Simulation summary

DFT-PBE run on lanthanum zirconium oxide (La4Zr3O12) (P1) finished: ΔEf = -3.42 eV per atom
r2SCAN+U run on Cr2F5 (chromium(II,III) fluoride) (C2/c) finished: ΔEf = -2.89 eV per atom
DFT-r2SCAN run on Rb2VO2(AsO4) (P21) finished: ΔEf = -2.10 eV per atom
DFT-r2SCAN run on EuB2O2S2 (C2/c) finished: ΔEf = -1.98 eV per atom
DFT-r2SCAN run on calcite-type vanadium borate (R-3c) finished: ΔEf = -2.64 eV per atom
r2SCAN+rVV10 run on RbSbS2 (P-1) finished: ΔEf = -0.87 eV per atom
DFT-r2SCAN run on CsRb2(BF4)F2 (Cm) finished: ΔEf = -3.07 eV per atom
DFT-r2SCAN run on calcium gallium nitride (CaGa4N4) (R-3m) finished: ΔEf = -0.66 eV per atom